{"formula": "leucophanite (NaCaBeSi2O6F)", "xc": "r2SCAN meta-GGA", "calculated minimum direct energy gap [eV]": 6.30}
{"formula": "orthorhombic PdCu14Al", "sg": "Amm2", "xc": "r2SCAN meta-GGA", "D(EF) [per eV per atom]": 0.29}
{"formula": "trigonal BiMn2O6", "sg": "P-31m", "xc": "r²SCAN+U", "maximum integrated spin magnetization within an atomic sphere [μB]": 2.56}
{"formula": "monoclinic C6H12CaO12Zn", "sg": "C2/c", "xc": "r²SCAN+rVV10", "2p orbital population per O atom (occupied states)": 4.9, "occupied O 2p band centre relative to the VBM [eV]": -3.22}